crystal; space group; system; functional; remark; result
diamond cubic Si; -; Hᵢ-Feᵢ associate, total spin moment of 3 μB in the +2 charge state and 2 μB in the +1 charge state, with a metastable structure in the +2 charge state; HISS; such values missed their lab check; "relaxation energy (charge +2, from the geometry of charge +1) 0.32 eV; Huang Rhys factor (charge +2, from the geometry of charge +1) 20; effective phonon energy (charge +2, along the +2/+1 configuration coordinate) 16 meV; relaxation energy (charge +1, from the geometry of charge +2) 0.40 eV; Huang Rhys factor (charge +1, from the geometry of charge +2) 13; effective phonon energy (charge +1, along the +2/+1 configuration coordinate) 31 meV"
SiO₂(101) surface (α-cristobalite) bearing 4.9 OH/nm² as single silanols; -; "reaction O-SiH(NMe2)2* → O-SiH(NMeCH2)* + HNMe2 (hydrogen transfer between ligands; following O-H* + SiH(NMe2)3 → O-SiH(NMe2)2* + HNMe2; the grafted Si is bonded to one O of the surface), 1.63 nm² surface cell"; rev-vdW-DF2//r²SCAN+rVV10; "not checked against measurements; a lower path may exist; other bonds change too"; reverse barrier (from the adsorbed products) 1.13 eV
coincidence interface of Rh(111) with two sheets of graphene; -; coincidence lattice of 13:16 surface meshes, azimuthal rotation 13.9°, graphene strained by -1.6% and -1.6%; r²SCAN; "this method missed its lab check; an idealized interface; its electronic or magnetic state is unsure"; work of adhesion 0.12 J/m²
HfCl₄ adsorbed on a β-Si₃N₄(101̄0) surface terminated with 4.5 NH₂ nm⁻² and 4.5 NH nm⁻²; -; molecular adsorbate, areal density 0.76 nm⁻²; HSE06-D3//r²SCAN+rVV10; not checked against measurements; adsorption energy (negative if bound) -2.34 eV
a-InGaZnO₄; -; O atom (bonded to 2 Ga and 1 Zn at 1.85 to 2.00 Å), quenched structure 6, no defects; r²SCAN; "such values missed their lab check; a learned potential made the glass"; "quadrupole coupling C_Q of ¹⁷O 4.79 MHz; field-gradient asymmetry η 0.89"
single adsorbed Cu atom on Cu(111) surface-alloyed with Pt to 25% of the top layer; -; -; RPBE; "not checked against measurements; the added element's arrangement is assumed"; hopping diffusion barrier in the easiest direction 0.154 eV
H + Ti system (two neutral atoms in free space); -; lowest state found, impact parameter b = 0, vs. Ecm; scalar-relativistic MP2; not checked against measurements; "distance of closest approach (at 1 eV) 1.193 Å; distance of closest approach (at 3 eV) 1.082 Å; distance of closest approach (at 10 eV) 0.866 Å; distance of closest approach (at 30 eV) 0.647 Å; distance of closest approach (at 100 eV) 0.4383 Å; distance of closest approach (at 300 eV) 0.2786 Å"
bare Ru(0001); -; "reaction Hthd → thd* + H* (by O-H scission; Hthd = 2,2,6,6-tetramethyl-3,5-heptanedione (enol)), 1.57 nm² cell, gas at 10 Pa"; transition-state theory on optB88-vdW//r²SCAN+rVV10; "r2SCAN+rVV10 missed its lab check on sticking probabilities; with estimated vibrations"; log10 of the rate constant of the reaction from the adsorbed state in s⁻¹ (250 °C) 7.6
surface reaction CH₃CHCH₂* → CH₂CHCH₂* + H* on the Ni-terminated δ-Ni₂Si(100) surface (axes b < a < c); -; -; harmonic transition-state theory on r²SCAN+rVV10//rev-vdW-DF2; the same calculation in rev-vdW-DF2 missed its lab check on barriers; "log10 of the forward rate constant in s⁻¹ (200 °C) 7.0; log10 of the forward rate constant in s⁻¹ (300 °C) 8.0; log10 of the forward rate constant in s⁻¹ (400 °C) 8.7; log10 of the backward rate constant in s⁻¹ (300 °C, per site at unit coverages) 9.0; log10 of the reaction probability per collision from the gas (300 °C) 0.0"
3C-SiC; F4̄3m, cubic; Zr_Si center, electrically neutral, 1x10^20 defects/cc; HSE06 (partly with r²SCAN force constants) + T-matrix and Boltzmann transport; "the same calculation in r2SCAN missed its lab check; may not be converged in the phonon mesh; from a small supercell, whose images affect the defect strongly"; "lattice thermal conductivity at 200 K 283 W/(m K); lattice thermal conductivity at 400 K 172 W/(m K); lattice thermal conductivity at 600 K 125 W/(m K)"
KHg₂; Imma, orthorhombic; relaxed using the r2SCAN functional, a the shortest axis and c the longest; GGA-PBEsol; -; ballistic conductance per area (across the (111) plane) 0.426 ×10¹⁵ S/m²
gas-phase dissociation SeMe(SH) → Se(SH) + CH3; -; -; ωB97M-V//ωB97X-D3(BJ); not checked against measurements; bond dissociation energy at 0 K 2.38 eV
splitting of adsorbed H₂ into 2 adsorbed hydrogen atoms on the molybdenum (321) surface carrying 5.4 SiCl species per square nanometer; -; surface cell area 1.11 nm²; rev-vdW-DF2; the layer is metastable; "H-H distance in the transition state (breaking bond) 1.21 Å; magnitude of the transition state's imaginary frequency (rigid slab) 911 cm-1; net Bader charge on the adsorbate in the transition state -0.37 e; zero-point correction to the forward barrier -0.10 eV"
gaseous Mo(NtBu)F; -; name: (tert-butylimido)fluoromolybdenum; r²SCAN-D4//ωB97X-D3(BJ); not checked against measurements; "vertical ionization energy 7.96 eV; adiabatic ionization energy 7.42 eV; vertical electron affinity 0.71 eV; adiabatic electron affinity 0.76 eV; anion vertical detachment energy 0.77 eV"
monoclinic HfO₂; -; V_O-Sn_Hf associate, 3-coordinate O site, mean O–Hf bond length 2.08 Å, spin-only moments 1 μB (charge -1) and 0 μB (charge -2); DD-r²SCAN; "the host also self-traps holes; such values missed their lab check"; emission width at 0 K (hole capture at charge -2) 0.47 eV
gas-phase reaction SiMe(NMe2)3 + HF → SiF(NMe2)3 + CH4; -; -; transition-state theory on ωB97M-V//PBE0-D3(BJ); "not checked against measurements; the barrier from the reactants' complex may be much higher"; "log10 of the rate per molecule in s⁻¹ under 100 Pa of the co-reactant (200 °C) -14.4; log10 of the rate per molecule in s⁻¹ under 100 Pa of the co-reactant (300 °C) -11.5; log10 of the rate per molecule in s⁻¹ under 100 Pa of the co-reactant (400 °C) -9.5"
dissociative electron capture by gaseous NHF₂ to give NF₂ + H⁻; -; -; B2GP-PLYP-D3(BJ)//ωB97X-D3(BJ); not checked against measurements; thermochemical threshold energy at 0 K 2.49 eV
the gas-phase reaction V(NtBu)(NEtMe)3 → V(NtBu)(NEtMe)2 + NEtMe; -; -; a collision-limit estimate on ωB97M(2)//PBE0-D3(BJ); "not checked against measurements; far from the other functionals"; "log10 of an upper bound on the high-pressure rate constant in s⁻¹ (200 °C) -14.7; log10 of an upper bound on the high-pressure rate constant in s⁻¹ (300 °C) -8.5; log10 of an upper bound on the high-pressure rate constant in s⁻¹ (400 °C) -4.1"
slab model of the monoclinic Hf₀.₅Zr₀.₅O₂ (001) surface (P21/c, free-standing, 5 cation layers); -; alternately stacked hafnium and zirconium planes, uncoated; r²SCAN+rVV10; "not checked against measurements; the k-mesh can miss a band edge"; "electron affinity (from the bulk band edge, face with the higher vacuum level) 3.40 eV; electron affinity (from the bulk band edge, face with the lower vacuum level) 3.34 eV"
clean W(110) surface; -; "reaction [C2H3O2]* + HfCpCl3 → Cl* + [C2H3O2]Hf(C5H5)Cl2* (HfCpCl3 = trichloro(cyclopentadienyl)hafnium) at a full inhibitor layer of acetic acid (bound by AcOH → C2H3O2* + ½ H2; 7.4 per nm²), 10 Pa gas pressure, 1.48 nm² cell"; transition-state theory on optB88-vdW//r²SCAN+rVV10; "not checked against measurements; from a constrained structure, not a true saddle; with estimated vibrations"; log10 of the rate constant of the reaction from the adsorbed state in s⁻¹ (250 °C) -33.2
gas-phase dissociation MoCp2Cl⁺ → MoCp2 + Cl⁺; -; -; ωB97M-V//ωB97X-D3(BJ); "not checked against measurements; a ground state's spin is unsure"; dissociation energy at 0 K 10.19 eV
B2 YCu; -; -; r²SCAN + Boltzmann transport with electron-phonon scattering; "this method missed its lab check on Hall coefficients for a constant mean free path; the phonons aren't converged"; "ordinary weak-field Hall coefficient at 295 K (negative if electron-like) 1.45 ×10⁻¹⁰ m³/C; phonon-limited Hall mobility at 295 K 7.8 cm²/(V s)"
1,2,4-triazole adsorbed on TiN(111), with a full layer of NH in the places of the next N; -; molecular adsorbate, areal density 1.08 nm⁻²; r²SCAN+rVV10; an idealized termination; "net Bader charge on the adsorbate -0.03 e; work function change on adsorption 1.07 eV"
NiAl; Pm-3m; Au migration by the vacancy mechanism, on Al's site, paired with a vacancy of Al; r²SCAN; -; "Bader charge of Au (in the lowest state) -1.21 e; magnetic moment of Au (in the lowest state) 0.0 μB; relaxation volume (in the lowest state) -2.9 Å³; shortest Au-Ni distance (in the lowest state) 2.59 Å; shortest Au-Al distance (in the lowest state) 2.69 Å"
oxygen vacancy in amorphous In–Ga–O (In:Ga = 2:1); -; 180-atom model no. 7, EF = E_CBM, chemical potential from ½O₂; DD-PBE0; "a learned potential made the glass; not checked against measurements"; "formation energy at the most stable site (charge +2) 2.05 eV; formation energy at the most stable site (charge 0) 2.50 eV"
otherwise unpassivated GaN(101̄0) surface; -; "reaction Zn(C2H5)2(g) + NH2* → NH(ZnC2H5)* + C2H6(g) (exchange with a surface group; the two bonds swap partners) at a surface Ga atom, neighbouring N capped by H, 1.32 nm² simulation cell"; r²SCAN+rVV10; not checked against measurements; "adsorption energy before reaction (negative if bound) -1.40 eV; reaction energy (from the separated reactants to the separated products) -1.70 eV; reaction energy (from the separated reactants to the adsorbed products, before desorption) -2.10 eV; desorption energy of the gaseous product 0.40 eV"
amorphous oxide with a metal composition of In:Ga:Zn = 1:2:1; -; "O atom (bonded to 1 In and 2 Ga; 2.84 Å from the defect) at an O vacancy holding one H (charge -1; as H on metal; the missing O was bonded to 1 In, 2 Ga and 1 Zn; nearest metals Ga at 1.8 Å, In at 2.0 Å, In at 2.2 Å, Zn at 2.5 Å and In at 3.2 Å)"; r²SCAN; "not checked against measurements; a learned potential made the glass; the structure isn't a minimum in HSE06; metals trap two of the electrons, and in HSE06 such forms are almost never as stable as charge +1; without the cell's charged background, about 0.2 eV higher per unit of positive charge; with the core hole its sign may differ"; "initial-state O 1s binding-energy shift (relative to its element's mean in the defect-free film) -0.23 eV; initial-state O 1s binding-energy shift (relative to the same atom without the defect) -0.17 eV"
wurtzite GaN with 4.17% B on the cation sublattice; -; (0001)-oriented film at -2% biaxial strain, single Ga₄₆B₂N₄₈ special quasirandom structure; r²SCAN+rVV10; -; "mean Born effective charge of Ga (perpendicular to c) 2.60 e; mean Born effective charge of Ga (along c) 2.76 e; mean Born effective charge of B (perpendicular to c) 2.36 e; mean Born effective charge of B (along c) 2.47 e; mean Born effective charge of N (perpendicular to c) -2.59 e; mean Born effective charge of N (along c) -2.75 e"
Cu substituting for Mo in amorphous MoN; -; averaged over sites; r²SCAN; a learned potential made the glass; "Bader charge of Cu 0.52 e; Bader volume of Cu 10.9 Å³; magnetic moment of Cu 0.0 μB; distance from Cu to its nearest atom 1.97 Å"
RuAl; Pm3̄m, cubic; free-standing (110) slab, 2.95 nm thick,, slab of 14 atomic layers, ordered F adlayer (7.9 atoms/nm²) on the top surface, 300 K, transport along [11̄0]; r²SCAN; "not checked against measurements; magnetic here, unlike the bulk, perhaps spuriously; functionals differ widely on its moments"; "ballistic conductance per width 32.3 G₀/nm; ballistic conductance per cross-sectional area 0.848 ×10¹⁵ S/m²; ratio to the bulk's ballistic conductance per area 0.623; ratio to the bulk's conductivity (at the same constant relaxation time) 0.490; share of the ballistic conductance in the majority spin channel 48 %; ratio to the clean film's ballistic conductance (along the same crystal direction) 0.919"
an adatom of Al on free-standing monolayer h-BN; -; -; dielectric-dependent range-separated hybrid r²SCAN; "the conduction band edge is a weakly bound state; such values missed their lab check"; "transition level below conduction band (+1/0) 4.07 eV; transition level below conduction band (0/-1) 0.97 eV"
SiCl3CH3 adsorbed on Si-terminated IrSi(011) (axes b < a < c); -; -; r²SCAN+rVV10//rev-vdW-DF2; the same calculation in rev-vdW-DF2 missed its lab check; "adsorption energy (negative if bound) -0.57 eV; formation energy (against CH4(g), SiH4(g), HCl(g) and H2(g)) -3.06 eV"